[SOGGA] BaCaGe (100) (space group #62), 12.7 Å slab: calculated band gap = 0.00 eV
[optB86b-vdW] CuAgB2F10 (space group #75) (remark: doubtful: it includes the strain energy of another functional's geometry): ΔHf = -2.23 eV atom⁻¹
[HISS] MnPt2Ni9, (0001) film, about 12 Å thick ({111} on the underlying cubic axes), with Pd for the outermost Ni: spin polarization near EF = 2.54 %, max. atomic spin moment ms = 4.326 μB
[MACE-MPA-0 (machine-learned potential)] Zr2Ir6B (space group #225): ΔHf = -0.81 eV atom⁻¹
[vdW-DF] Ir4Al, (100)-cut slab, ~9 Å slab cut parallel to {310} of the cubic parent structure, with Pt occupying the outermost Ir sites: average DOS within approximately ±0.2 eV of the Fermi level = 0.831 states/eV per atom
[HSE06] L12 TiIr3 (111) (space group #221), 8.9 Å slab: calculated band gap = 0.00 eV
[HISS] WN (space group I41md): average DOS within approximately ±0.4 eV of the Fermi level = 0.284 states/eV per atom
[rev-vdW-DF2] Ti2ZnSn (space group #139) (remark: doubtful: it includes the strain energy of another functional's geometry): ΔHf = -0.25 eV atom⁻¹
[HSE06] chalcopyrite CuGaTe2 (space group I-42d), (110) surface, 8.5 Å film: VBM depth below vacuum = 5.26 eV
[WC] As2O3, Ge substituting for As (site 2 of 2) in a sheet, 1 in 8: total spin magnetic moment of the cell = 1 μB, max. atomic spin moment ms = 0.530 μB
[PBEsol] MnGaSn (001) (space group #139), 18.3 Å slab: calculated band gap = 0.00 eV
[PBEsol] GdCoC (space group #131), B at the C position, 1-in-8 replacement (remark: doubtful): average DOS within approximately ±0.4 eV of the Fermi level = 0.726 states/eV per atom, spin polarization near EF = 26.83 %, total spin magnetic moment of the cell = 52.99 μB, max. atomic spin moment ms = 6.920 μB
[TM] AlFe26 (space group #225): average DOS within approximately ±0.4 eV of the Fermi level = 1.048 states/eV per atom, spin polarization near EF = -60.91 %, max. atomic spin moment ms = 2.638 μB
[optB88-vdW] HfTi5Nb2N8 (space group I4/mmm), Fe substituting for Ti (site 1 of 2), 20% Fe: average DOS within approximately ±0.4 eV of the Fermi level = 0.445 states/eV per atom, spin polarization near EF = -0.65 %, total spin magnetic moment of the cell = 2.66 μB, max. atomic spin moment ms = 2.578 μB
[HSEsol] SrCuGaSi2 (100) (space group #119), 6.4 Å slab: calculated band gap = 0.00 eV
[PBEsol] WIrCo2 (space group #63): average DOS within approximately ±0.2 eV of the Fermi level = 0.787 states/eV per atom, spin polarization near EF = 2.74 %, GH = 163.5 GPa, VRH Young's modulus = 420.7 GPa, max. atomic spin moment ms = 0.293 μB, Poisson's ratio (Hill) = 0.287